Calculated properties

Formula & Symmetry & Case & Theory & Remark & Result \\
\hline
HfZrO4 & Pc & Sc on Hf's site next to W on Hf's site, polar orthorhombic phase, Hf and Zr in alternate (001) planes, charge 0, spin 1/2, about C1 symmetry, nucleus: Sc with 7 O at 2.06 to 2.49 Å, part of the defect, 3.57 Å from the atom with the most spin & hybrid DFT (HSE06) & not checked against measurements & quadrupole coupling eQVzz/h of ⁴⁵Sc -15.4 MHz; field-gradient asymmetry η 0.69 \\
monoclinic ZrO2 & P21/c & Sc on Zr's site next to Y on Zr's site, charge -1, spin 1/2, about C1 symmetry, nucleus: Sc with 7 O at 2.08 to 2.28 Å, part of the defect, 2.15 Å from the atom with the most spin & hybrid DFT (HSE06) & not checked against measurements; this charge is never the stable one & quadrupole coupling eQVzz/h of ⁴⁵Sc 7.18 MHz; field-gradient asymmetry η 0.52 \\
rocksalt MgO & - & scandium-boron pair (Sc_Mg–B_Mg), charge +1, spin 1/2, about Cs symmetry, nucleus: Sc with 6 O at 2.04 to 2.19 Å, part of the defect, 3.45 Å from the atom with the most spin & r2SCAN on HSE06 geometries & not checked against measurements; the sign means little, as η is near 1 & quadrupole coupling eQVzz/h of ⁴⁵Sc 11.2 MHz \\
wurtzite AlN & No. 186 & nitrogen-scandium pair (Nᵢ–Sc_Al), charge 0, spin 1/2, about Cs symmetry, nucleus: Sc with 6 N at 2.03 to 2.78 Å, part of the defect, 2.08 Å from the atom with the most spin & DD-PBE0 on HSE06 geometries & not checked against measurements; the sign means little, as η is near 1 & quadrupole coupling eQVzz/h of ⁴⁵Sc -25.7 MHz \\